| crystal | case | method | remark | result |
|---|---|---|---|---|
| the reaction (CH3)3CN* → CH3C(CH2)(CH3)N* + H* on Si-terminated tetragonal MoSi2(112) precovered with 16.9 Si per nm² | 1.24 nm² cell | rev-vdW-DF2 | this method missed its lab check on clean surfaces' barriers; the surface itself rearranges; the layer rearranges into a lower form than its reference; the layer has a lower arrangement that the search missed; counts from the reactant's rearranged layer | activation barrier from the adsorbed reactant 2.04 eV; reverse activation barrier from the separately adsorbed products 2.65 eV |
| gaseous Hacnac | name: 4-methylamino-3-penten-2-one | ωB97M-V//ωB97X-D3(BJ) | more diffuse functions might bind the anion more; the ion is at best metastable | C 2p share of the extra electron's orbital in the relaxed anion 60 %; O 2p share of the extra electron's orbital in the relaxed anion 14 %; H 1s share of the extra electron's orbital in the relaxed anion 10 %; N 2p share of the extra electron's orbital in the relaxed anion 6 %; share of the extra electron's orbital in the relaxed anion that lies outside the free atoms' occupied shells 9 %; root-mean-square radius of the extra electron's orbital in the relaxed anion 2.3 Å |
| interstitial fluorine in amorphous indium gallium zinc oxide (In:Ga:Zn = 3:1:2) | site where it relaxes to a fluoride ion in the -1 charge state, F coordinated to Ga (1.99 Å) and In (2.28 Å), Fermi level at the CBM, relative to ½F2 | HSE06 | a learned potential made the glass; not checked against measurements; one site in one model | formation energy (charge -1) -2.84 eV |
| gas-phase reaction SiH3(NsBu2) → SiH(NsBu2) + H2 | - | CCSD(T)//PBE0-D3(BJ) | - | reaction enthalpy at 298 K 143.8 kJ/mol |
| a-InGaZnO (In:Ga:Zn = 2:2:1) | Zn atom (bonded to 4 O; 2.93 Å from the defect) at interstitial H (charge +1; as a hydroxyl; nearest metals Ga at 2.3 Å, Zn at 2.5 Å, Zn at 2.9 Å, In at 3.0 Å and In at 3.1 Å) | r2SCAN | not checked against measurements; a learned potential made the glass; without the cell's charged background, about 0.2 eV higher per unit of positive charge; with the core hole its sign may differ | initial-state Zn 1s binding-energy shift (relative to its element's mean in the defect-free film) -0.19 eV; initial-state Zn 1s binding-energy shift (relative to the same atom without the defect) 0.07 eV |
| O in place of one Co atom 4.0 Å below the ferromagnetic Co(0001) surface | O relaxes off the site | BEEF-vdW on rescaled rev-vdW-DF2 geometries | the same calculation in rev-vdW-DF2 missed its lab check on pure metals | substitution energy (O taken from gaseous H2O minus H2, Co returned to ferromagnetic solid Co) 3.15 eV |
| barium-doped HfO2 in the polar Pca2_1 phase, Ba on 3.12% of cation sites with compensating V_O on 1.56% of O sites | film orientation (001), biaxial strain 0%, alloy model: one Hf31BaO63 SQS, domain state: single, tensor axes: 1 = long axis, 3 = P direction from the fluorite reference | PBEsol | not checked against measurements | elastic constant C44 88 GPa; elastic constant C55 85 GPa; elastic constant C66 119 GPa |
| SiO2 (amorphous, Si:OH = 6:1, model formula Si36O75H6) | reaction Si-O + H2O → Si-OH + H-O of one molecule with one Si-O bond, attack on the Si of an SiO4 unit at one 1.63 Å bond chosen for a low saddle point, leaving O shared by 2 Si with a bridging angle of 138° | r2SCAN+rVV10 | the glass is a bond-switching model | zero-point correction to the energy of the molecule beside the bond before it reacts (relative to the free gas and the empty glass) 0.07 eV; zero-point correction to the transition-state energy (relative to the free gas and the empty glass) 0.00 eV; zero-point correction to the reaction energy (from the free gas and the empty glass) 0.10 eV |
| a free-standing (0001) film of 6 cation layers cut from wurtzite (P63mc) ZnO | 2×2 cell, with 2 × (F⁻ added on the positive face and H⁺ added on the negative face) per 36 Å² cell | r2SCAN+rVV10 | not checked against measurements | surface stress along the cell's 6.46 Å edge (positive if tensile) 1.05 N/m; surface stress perpendicular to the cell's 6.46 Å edge (positive if tensile) 0.94 N/m; magnitude of the shear surface stress along the cell's 6.46 Å edge 0.08 N/m |
| clean NiAl(110) with adsorbed SiH3 | molecular adsorption, coverage 1.08 nm⁻² | vdW-DF2 | - | shortest bond from adsorbate Si to surface Ni 2.34 Å |
| amorphous InGaZnO4 of low density (5.53 g/cm³) | O atom (bonded to 1 In, 1 Ga and 1 Zn; 2.13 Å from the defect) at interstitial H (charge +1; as a hydroxyl; nearest metals Ga at 2.4 Å, Ga at 2.6 Å, Zn at 2.6 Å, Zn at 2.9 Å and Ga at 3.0 Å) | r2SCAN | such values missed their lab check; a learned potential made the glass; the sign means little, as η is near 1 | quadrupole coupling C_Q of ¹⁷O 1.98 MHz; field-gradient asymmetry η 0.96 |
| gas-phase reaction SiF → Si + F | - | r2SCAN-D4//PBE0-D3(BJ) | - | bond dissociation enthalpy at 298 K 584.8 kJ/mol |
| bare Cu(111) | reaction Hf(NMe2)4 → Hf(NMe2)3* + NMe2* (Hf(NMe2)4 = tetrakis(dimethylamido)hafnium) at a full inhibitor layer of butanethiol (bound by BuSH → C4H9S* + ½ H2; 6.1 per nm²), 1.48 nm² cell | rev-vdW-DF2//r2SCAN+rVV10 | not checked against measurements; a surface atom is drawn up, over an unknown barrier; from a constrained structure, not a true saddle; its electronic state is in doubt | transition-state energy (relative to the separated reactants) 3.36 eV; activation barrier (from the adsorbed state) 3.81 eV |
| glassy TiSi2O6 | reaction Ti-O + H2O → Ti-OH + H-O of one molecule with one Ti-O bond, at one 1.79 Å bond picked as typical, with the attacked Ti bonded to 4 O, and the leaving O to 1 Si and 1 Ti at an angle of 165° to the bond, before the molecule comes | r2SCAN+rVV10 | a learned potential made the glass | Bader charge of the attacked Ti 2.28 e; Bader charge of the leaving O -1.39 e |
| amorphous Ga2O3 | Ga atom (bonded to 4 O at 1.83 to 1.87 Å) (the 3rd highest in coupling of 3 such), defect-free, quenched sample 1 | r2SCAN with semicore states | such values missed their lab check; a learned potential made the glass | quadrupole coupling C_Q of ⁷¹Ga -15.7 MHz |
| GaF3(01-12) at its sixfold site | reaction Ga* + 3 F* + 3 HCl(g) → Ga vacancy + GaCl3(g) + 3 HF(g) at a top Ga atom (originally bonded to 6 F), 2.01 nm² cell | ωB97M-V//r2SCAN+rVV10 | r2SCAN+rVV10 missed its lab check on which materials etch | overall reaction energy per atom removed 3.20 eV |